First-principles data

Formula  Space group  Case  Method  Remark  Result
orthorhombic Cr2Ni  Fmmm, orthorhombic  on the lattice of Nb2Ni  DFT (LDA)  -  density of states within about 0.2 eV of the Fermi energy 1.780 states/eV per atom; average vF 1.858 10⁵ m/s
tetragonal Ba2O6RuSr  I4/m, tetragonal  -1.5% biaxial strain in the (001) plane, other dimensions held  DFT-PBEsol  not the ground state  density of states within about 0.2 eV of the Fermi energy 0.521 states/eV per atom; spin polarization around the Fermi energy 88.14 %; max. atomic spin moment ms 1.036 μ_B; strain-induced change in total energy 5.302 meV atom⁻¹; direction-averaged in-plane stress σip (positive for tension) -3.957 GPa
ZrN  P-62m  +2.4% biaxial strain in the (0001) plane  hybrid DFT (HSE06)  -  density of states within about 0.2 eV of the Fermi energy 0.606 states/eV per atom; strain-induced change in total energy 19.59 meV atom⁻¹; direction-averaged in-plane stress σip (positive for tension) 9.679 GPa
orthorhombic palladium monosilicide  -  -2% biaxial strain in the (001) plane  optB88-vdW  -  density of states within about 0.2 eV of the Fermi energy 0.287 states/eV per atom; strain-induced change in total energy 7.023 meV atom⁻¹; direction-averaged in-plane stress σip (positive for tension) -3.774 GPa
NaRhF6  R-3  -  r2SCAN+D3(BJ)-ATM  -  density of states within about 0.2 eV of the Fermi energy 0.681 states/eV per atom; spin polarization around the Fermi energy -100 %; max. atomic spin moment ms 1.097 μ_B
monoclinic WZr5  C2/m, monoclinic  on the lattice of Ta5W  DFT-PBEsol  -  density of states within about 0.2 eV of the Fermi energy 1.205 states/eV per atom
rhombohedral ErNaSe2  R-3m, rhombohedral  -  WC  -  density of states within about 0.2 eV of the Fermi energy 4.100 states/eV per atom; average vF 0.278 10⁵ m/s; spin polarization around the Fermi energy -96.96 %; max. atomic spin moment ms 2.659 μ_B
tetragonal BaSbY  P4/nmm, tetragonal  -  WC  -  density of states within about 0.2 eV of the Fermi energy 1.378 states/eV per atom